(110) rs-MgO/rs-BeO SL, 4 and 2 cation planes in turn, stress-free, space group P21, pseudocubic axes a ≤ b, single domain at 0 K and fixed strain | PBEsol (remark: not checked against measurements; r2SCAN+rVV10 misses the rise in permittivity seen in real (Be,Mg)O films) | mean static permittivity: 10.7 | static permittivity normal to the layers: 8.68 | static permittivity along a: 11.8 | static permittivity along b: 7.86 | static permittivity along c: 12.4
gas-phase reaction Sc(NEtMe)3 + NH3 → Sc(NH2)(NEtMe)2 + HNEtMe | ωB97M-V//PBE0-D3(BJ) (remark: not checked against measurements) | reaction enthalpy at 298 K: -1.0 kJ/mol | Gibbs energy of reaction at 298 K and 1 bar: -14 kJ/mol | Gibbs energy of reaction at 500 K and 1 bar: -24 kJ/mol | Gibbs energy of reaction at 700 K and 1 bar: -35 kJ/mol
OZn, defect pair of a S substitutional on O and a Na substitutional on Zn, charge +3 | r2SCAN | Bader charge of O (mean over 2 atoms 1.5 Å from the defect's centre): -1.25 e | Bader charge of O (one atom 2.5 Å from the defect's centre): -1.28 e | Bader charge of Zn (one atom 3.1 Å from the defect's centre): 1.19 e | Bader charge of Zn (one atom 3.3 Å from the defect's centre): 1.22 e | Bader charge of O (one atom 3.3 Å from the defect's centre): -1.26 e | Bader charge of Zn (one atom 3.4 Å from the defect's centre): 1.22 e
hydrogen interstitial (H_i) in low-density amorphous InGaZnO4, density 5.24 g/cc, 168-atom sample no. 7 | HISS + transition-state theory with r²SCAN prefactors (remark: a learned potential made the glass; the activation energy is too high, to judge by measurements) | log10 of the defect's diffusivity in cm²/s (charge +1, at 100 °C): -20.6 | log10 of the defect's diffusivity in cm²/s (charge +1, at 200 °C): -16.3 | log10 of the defect's diffusivity in cm²/s (charge +1, at 300 °C): -13.5 | log10 of the defect's diffusivity in cm²/s (charge +1, at 400 °C): -11.5
an isolated pair of neutral Be and Sr atoms, lowest electronic state found, head-on collision, by centre-of-mass energy | scalar-relativistic PBE0 (remark: not checked against measurements) | distance of closest approach (at 1 eV): 2.337 Å | distance of closest approach (at 3 eV): 1.895 Å | distance of closest approach (at 10 eV): 1.408 Å | distance of closest approach (at 30 eV): 1.090 Å | distance of closest approach (at 100 eV): 0.787 Å | distance of closest approach (at 300 eV): 0.543 Å
Br-covered RuAl(110) at a coverage of 16.0 Br atoms/nm², starting from the clean surface, 1.00 nm² cell | r²SCAN+rVV10 (remark: a rebuilt layer, which a real surface needn't reach; from a provisional projection; r2SCAN+rVV10's magnetism here may be an artefact) | mean Br-Al ICOHP (added Br bonded to 1 Al): -6.46 eV | mean Br-Al bond order ICOBI (added Br bonded to 1 Al): 0.91
aqueous-phase hydrolytic cleavage of the Si–Cl bond of SiCl(OH)2-Cl with H3O⁺ as the acid, 3 further explicit waters, etchant at 1 mol/L, associative path | ωB97M-V/SMD//B3LYP-D4 (remark: this method missed its lab check; the change with temperature is unreliable; probably too high, as the hydronium must stay beside the bond) | Gibbs energy barrier at 80 °C (largest rise from the reactants or any minimum reached first): 77.5 kJ/mol | log10 of the Eyring rate per bond in s⁻¹ (80 °C, 1 mol/L of etchant): 1.4 | Gibbs energy barrier at 160 °C (largest rise from the reactants or any minimum reached first): 93.6 kJ/mol | log10 of the Eyring rate per bond in s⁻¹ (160 °C, 1 mol/L of etchant): 1.7
amorphous HfO2 with 6.7 OH per nm², reaction [C5HF6O2]* + HfCp(NMe2)3 → NMe2* + [C5HF6O2]Hf(C5H5)(NMe2)2* (HfCp(NMe2)3 = (cyclopentadienyl)tris(dimethylamido)hafnium) at a full inhibitor layer of hexafluoroacetylacetone (enol) (bound by Hhfac + OH* → C5HO2F6* + H2O; 2.5 per nm²), 1.19 nm² cell, gas at 10 Pa | transition-state theory on HSE06-D3(BJ)//r²SCAN+rVV10 (remark: not checked against measurements; from a constrained structure, not a true saddle; one patch of a glass that a learned potential made; with estimated vibrations) | Arrhenius activation energy of the reaction from the adsorbed state (250 °C): 4.63 eV | log10 of the rate constant of the reaction from the adsorbed state in s⁻¹ (250 °C): -36.5 | log10 of the reaction probability per collision (250 °C): -50.8
Ni2Si [Pnma, No. 62], one C atom captured by the Si monovacancy, C next to 6 Ni | r2SCAN | vibrational energy ħω of C in the fixed host (lowest of three modes): 41 meV | vibrational energy ħω of C in the fixed host (middle of three modes): 51 meV | vibrational energy ħω of C in the fixed host (highest of three modes): 66 meV
the aqueous cleavage of the Ge-Si bond of Ge(SiH3)(OH)2-SiH3 (a cluster model of SiGe) by water (helped by HF), 3 further explicit waters, etchant at 1 mol/L, an alternative to the lowest path found, direct path with no adduct | ωB97M-V/SMD//B3LYP-D4 (remark: this method missed its lab check; ωB97M-V's barriers for Ge and SiGe are far above those from measured etch rates) | Gibbs energy barrier at 25 °C (largest rise from the reactants or any minimum reached first): 164.6 kJ/mol
amorphous mixed oxide of indium, gallium and zinc in the atomic proportions 3:1:2, O atom (bonded to 4 In; 3.50 Å from the defect) at an O vacancy (charge +2; the missing O was bonded to 3 In; nearest metals In at 2.1 Å, In at 2.2 Å, In at 2.6 Å, In at 2.7 Å and Zn at 3.6 Å) | HSE06 on r²SCAN geometries (remark: such values missed their lab check; a learned potential made the glass) | quadrupole coupling C_Q of ¹⁷O: -2.65 MHz
SiI2OCH3* → SiIOCH3* + I* on the Si-terminated NbSi2(10-12) surface | harmonic transition-state theory on optB88-vdW//rev-vdW-DF2 (remark: the same calculation in rev-vdW-DF2 missed its lab check on barriers) | log10 of the forward rate constant in s⁻¹ (200 °C): 11.1 | log10 of the forward rate constant in s⁻¹ (300 °C): 11.3 | log10 of the forward rate constant in s⁻¹ (400 °C): 11.5
O(2×2)/Ru(0001) surface with hcp-site O at 1/4 ML coverage, C atom (bonded to 3 H and C; one of 3 alike) of intact adsorbed tBuOH, coverage 0.99 per nm² | PBEsol ΔSCF on r²SCAN+rVV10 geometries (remark: its lab check passed, but had no case like this; the hole is probably overscreened in this small cell) | core-level C 1s binding energy (from the Fermi level, calibrated to one measured line): 284.74 eV
amorphous In-Ga mixed oxide with a molar In-to-Ga ratio of 1:1, Ga atom (with a share of the trapped electrons; neighbours O at 1.88, 1.91 and 1.95 Å; nearest metal Ga at 2.56 Å; 1.7 Å from the defect) at an O vacancy (charge 0; the missing O was bonded to 1 In and 2 Ga; nearest metals Ga at 1.7 Å, Ga at 1.7 Å, In at 2.5 Å, In at 2.9 Å and Ga at 3.2 Å) | r2SCAN (remark: a learned potential made the glass) | gain of s electrons in the atom's sphere (relative to the same atom without the defect): 0.09
substitutional tin (Sn_Zn) with additional hydrogen near the a-Al2O3/a-InGaZn4O7 heterointerface, 6.8 Å into the amorphous InGaZn4O7 from interface 1 | TASK (remark: one site in one model; the glass itself may hold the carrier; the same calculation in HSE06 missed its lab check) | transition level above valence band of amorphous InGaZn4O7 (+3/+1): 1.70 eV
methylated amorphous SiO2 with 2.8 × 10¹⁴ Si-CH3/cm² and 1.4 × 10¹⁴ OH/cm² (SiOCH model), reaction O-H* + Ru(tmm)(CO)3 → O-Ru(CO)3(tmm·H)* (Ru(tmm)(CO)3 = tricarbonyl(trimethylenemethane)ruthenium) at a full inhibitor layer of butyltrihydroxysilane (bound by Si(nBu)(OH)3 → SiC4H11O3* + H*; 2.8 per nm²), 1.45 nm² cell, gas at 10 Pa | transition-state theory on r²SCAN+rVV10 (remark: not checked against measurements; from a constrained structure, not a true saddle; one patch of a glass that a learned potential made; the product can fall back, so it assumes a further step that takes 1 s; the slab may have a lower form; the true top may be higher; with estimated vibrations) | log10 of the net rate per site in s⁻¹, ignoring competing reactions (150 °C): -23.5 | log10 of the net rate per site in s⁻¹, ignoring competing reactions (250 °C): -21.7 | log10 of the net rate per site in s⁻¹, ignoring competing reactions (350 °C): -20.4
one Zn atom on a free-standing 1H-WSe2 sheet with an isolated W vacancy | r²SCAN+rVV10 (remark: not checked against measurements; the atom falls into the opening, which then holds it; leaving the opening costs more) | barrier to pass through the sheet from where it lands (from above): 0.00 eV | barrier to pass through the sheet from where it lands (from below): 0.00 eV
pristine copper (111) substrate, C atom (bonded to H, C and N; 4.3 Å above the adsorbate-free surface's top heavy atom) of intact adsorbed imidazole, coverage 1.14 per nm² | r²SCAN ΔSCF on r²SCAN+rVV10 geometries (remark: not checked against measurements; the hole is probably overscreened in this small cell; a charge-transfer final state, so the main line may lie higher) | core-level C 1s binding-energy shift (relative to C bonded to H, C and N in gaseous imidazole, 1.37 and 1.37 Å from its heavy neighbours, after adding the adsorbate-free surface's work function): -0.15 eV | final-state (screening) part of the C 1s shift (relative to C bonded to H, C and N in gaseous imidazole, 1.37 and 1.37 Å from its heavy neighbours, after adding the adsorbate-free surface's work function): -2.22 eV
bare monoclinic ZrO2(-111), surface O atom (bonded to 3 Zr, and to Hf of the adsorbate; 0.6 Å below the adsorbate-free surface's top heavy atom) beside the adsorbed product of the step Hf(NEtMe)4 → Hf(NEtMe)3* + NEtMe*, coverage 0.75 per nm² | PBEsol ΔSCF on r²SCAN+rVV10 geometries (remark: its lab check passed, but had no case like this; the product may have lower forms) | core-level O 1s binding energy (from the vacuum level of the adsorbate-free surface, calibrated to one measured line): 535.71 eV | core-level O 1s binding-energy shift (relative to the substrate's own line): 0.37 eV
(110) face of tungsten with one chlorine atom incorporated substitutionally in its first atomic layer, Cl relaxes off the site | r²SCAN+rVV10 on rescaled rev-vdW-DF2 geometries (remark: the same calculation in rev-vdW-DF2 missed its lab check on pure metals) | substitution energy (Cl taken from gaseous HCl minus ½ H2, W returned to solid W): -0.58 eV | segregation energy (from the like site 4.4 Å deep, negative if this site is favored): -5.96 eV
pristine C54-TiSi2(001), reaction Mo(cht)(CO)3 → Mo(cht)(CO)2* + CO* (Mo(cht)(CO)3 = tricarbonyl(cycloheptatriene)molybdenum), 1.57 nm² cell | r²SCAN+rVV10 (remark: this method missed its lab check on barriers; a lower, reacted state exists; a structure isn't fully relaxed; includes a rearrangement of the surface; other bonds change too; the adsorbed molecule has a nearly broken bond; the slab has a lower form) | activation barrier (from the adsorbed state): 0.34 eV
wurtzite GaN with Be on 12.5% of the cation sites and Si on 12.5% of the cation sites, stress-free, one quasi-random Ga36Be6Si6N48 cell | r2SCAN (remark: not checked against measurements) | lattice constant a: 3.111 Å | lattice constant c: 5.068 Å
amorphous mixed oxide of indium, gallium and zinc in the atomic proportions 1:2:1, In atom (neighbours O at 2.16, 2.29, 2.32, 2.39 and 2.52 Å; nearest metal Ga at 3.06 Å; 2.62 Å from the defect) with the most spin in its sphere at an O vacancy (charge +1; the missing O was bonded to 1 In, 1 Ga and 1 Zn; nearest metals Ga at 1.9 Å, Zn at 2.0 Å, In at 2.6 Å, In at 3.1 Å and Ga at 3.4 Å) | LAK on r²SCAN geometries (remark: not checked against measurements; a learned potential made the glass; the isotropic part lacks core polarization; this form is never the stable one in HSE06) | isotropic ¹¹⁵In hyperfine coupling: 7212 MHz | principal ¹¹⁵In hyperfine value (smallest in size): 7141 MHz | principal ¹¹⁵In hyperfine value (middle in size): 7141 MHz | principal ¹¹⁵In hyperfine value (largest in size): 7355 MHz
gas-phase dissociation BH2(NMe3)⁺ → BH2⁺ + NMe3 | ωB97M-V//ωB97X-D3(BJ) (remark: not checked against measurements) | dissociation energy at 0 K: 4.77 eV
(2×1)-reconstructed Si(100) surface with one Si–OH and one Si–H per dimer, all Si–OH on the same side of the row, C atom (in C2H4; bonded to 2 H and C, and to Si of the surface; one of 2 alike) of reacted C2H4 (inserted into a surface Si-Si bond), coverage 0.85 per nm² | HSE06 ΔSCF on r²SCAN+rVV10 geometries (remark: other products may be lower) | core-level C 1s binding energy (from the vacuum level of the adsorbate-free surface, calibrated to one measured line): 288.63 eV
diffusion of the pair of substitutional Fe and a vacancy on Ti sites along the Σ5 (310)[001] symmetric tilt grain boundary in rock-salt TiN | RPBE (remark: not checked against measurements) | segregation energy from the same defect in bulk TiN (negative if bound): -1.12 eV
gas-phase silylation TS for MoF5 + SiH4 → Mo(SiH3)F4 + HF, doublet path | ωB97X-D3(BJ) | Mo-F distance (breaking bond): 2.14 Å | Mo-F Mayer bond order (breaking bond): 0.45 | H-Si distance (breaking bond): 1.79 Å | H-Si Mayer bond order (breaking bond): 0.31 | Mo-Si distance (forming bond): 2.69 Å | Mo-Si Mayer bond order (forming bond): 0.70
Ir(111) slab with a p(2×2) array of O adatoms in threefold fcc positions (¼ monolayer), O atom (bonded to 3 Ir of the surface) of reacted O3 (split into O2 (on Ir) and O (on Ir)), coverage 0.98 per nm² | r²SCAN on r²SCAN+rVV10 geometries (remark: other products may be lower) | Bader charge of O (ground state): -0.74 e | Bader charge of O (with the core hole, counting its charge): -0.60 e | adsorbate's gain of Bader electrons with the core hole (which overstates the charge transfer): 0.87
4H-CSi, Co interstitial defect, in the lowest form on its migration path | HSE06 (remark: not checked against measurements) | relaxation volume (charge +1, Fermi level at the valence band top): 7.9 Å³ | relaxation volume (charge +1, Fermi level at the conduction band bottom): 8.3 Å³
reaction intermediate for Si–O bond cleavage by OH⁻ in the SiO2 cluster model Si(OH)F2-OSi(OH)3 in aqueous solution, 3 further explicit waters, etchant at 1 mol/L, associative path; at this point: adduct | ωB97M-V/SMD//B3LYP-D4 | Si-O Wiberg bond order (bond to the leaving group): 0.67 | intrinsic atomic orbital charge on the central Si: 1.95 e | intrinsic atomic orbital charge on the leaving O: -1.03 e
breaking of the silicon-silicon bond in Si(OH)F2-SiH3 (a molecular model of silicon) by the HF2⁻ ion in water, 3 further explicit waters, etchant at 1 mol/L, associative path | LC-ωPBE-D3(BJ)/SMD//B3LYP-D4 (remark: this method missed its lab check) | Gibbs energy of the reactant complex relative to the separated reactants (25 °C): 21.2 kJ/mol | Gibbs energy of the first transition state relative to the separated reactants (Si-F forms and H transfer, 25 °C): 31.3 kJ/mol | Gibbs energy of the first intermediate relative to the separated reactants (adduct, 25 °C): 4.7 kJ/mol | Gibbs energy of the second transition state relative to the separated reactants (Si-F forms and 3 H transfers, 25 °C): 44.7 kJ/mol | Gibbs energy of the second intermediate relative to the separated reactants (adduct, 25 °C): 1.1 kJ/mol | Gibbs energy of the third transition state relative to the separated reactants (Si-Si breaks, 25 °C): 77.2 kJ/mol
gas-phase dissociation HfCpMe3⁻ → HfMe3 + Cp⁻ | ωB97M-V//ωB97X-D3(BJ) (remark: not checked against measurements; the ion is at best metastable) | dissociation energy at 0 K: 2.71 eV